DFT results

When ordered Cs₀.₅K₀.₅HI₂ (#97) (at 0.5 GPa) is calculated with HSE06, the lowest ω_opt(Γ) (< 0 if imaginary) is 19.92 cm⁻¹.
We ran rVV10 on TiSn₃Se₈ (#10) and found that its lowest ω_opt(Γ) (< 0 if imaginary) is -82.20 cm⁻¹.